DFT results

At the ωB97X-D3(BJ) level, the gas-phase protolysis WH2Cp2 + PH3 → WH(PH2)Cp2 + H2 shows a W-P distance (new bond, first product) of 2.52 angstrom, a Mayer bond index for the W-P bond formed in the first product of 0.98, a W Hirshfeld charge (first product) of 0.21 e, a length of the new H-H bond in the second product of 0.76 angstrom and a Mayer bond order of the newly formed hydrogen–hydrogen bond in the second product of 1.00.